Calculated properties

Formula, Symmetry, Method, Bulk modulus [GPa]
NbIr₂Cu, P4/mmm, PBEsol, 282
Y₂SSe₂, R-3m, PET-OMAD-S+D3(BJ) (machine-learned potential), 47
Al4NP3, Amm2, GFN1-xTB (tight binding), 72
Ga₅AlP₄As₂, P3m1, PET-MAD-S 1.6 (machine-learned potential), 73
ScAgZnAl, F-43m, HSE06, 92
Cu₆SnWSeS₇, R3m, PBEsol, 64
ZnGeO₃, R-3c, PBEsol, 122
Sc₃HfSn₂N₂, P3m1, PBEsol, 127